First-principles data

Within rVV10, ZrHfS2Te2 (space group P-3m1) (remark: without LO-TO splitting) is found to have a highest phonon wavenumber at q = 0 (without LO–TO splitting) of 296 1/cm.
Within PET-OMAD-S (machine-learned potential), ordered Hg0.25Zn0.75Se (space group P-43m) (remark: without LO-TO splitting) is found to have a highest phonon wavenumber at q = 0 (without LO–TO splitting) of 210 1/cm.
Within r2SCAN, Al2Ga3AsSb4 (space group R3m) (-1.6% uniaxial strain parallel to [0001]) (remark: without LO-TO splitting) is found to have a highest phonon wavenumber at q = 0 (without LO–TO splitting) of 338 1/cm.
Within r2SCAN, ScKO2 (space group P4/nmm) (remark: without LO-TO splitting) is found to have a highest phonon wavenumber at q = 0 (without LO–TO splitting) of 780 1/cm.
Mg2NaAlTe4 (space group I-42m) (on the lattice of Mg2AgAlTe4) was studied in PBEsol (remark: without LO-TO splitting), where its highest phonon wavenumber at q = 0 (without LO–TO splitting) equals 332 1/cm.
Within r2SCAN, ordered Si0.875Ge0.125 (space group I-42m) (remark: without LO-TO splitting) is found to have a highest phonon wavenumber at q = 0 (without LO–TO splitting) of 510 1/cm.
Within PBEsol, Al3Ga3P2Sb4 (space group P3m1) (+0.75% uniaxial strain parallel to [11-20]) (remark: without LO-TO splitting) is found to have a highest phonon wavenumber at q = 0 (without LO–TO splitting) of 412 1/cm.
Within PBEsol, HfSnSi2O8 (space group Cmm2) (remark: without LO-TO splitting) is found to have a highest phonon wavenumber at q = 0 (without LO–TO splitting) of 860 1/cm.